Computed values

Calculations on Cs₄CeY₃S₈ (space group R3̄m) with r2SCAN+rVV10 yield an occupation n_3p per S atom of 4.9 and a mean energy of the filled sulfur 3p states measured from the valence band edge of -3.26 eV.
Calculations on LaGaN (space group Cmcm) with r2SCAN meta-GGA yield a g(EF) of 0.23 per eV per atom.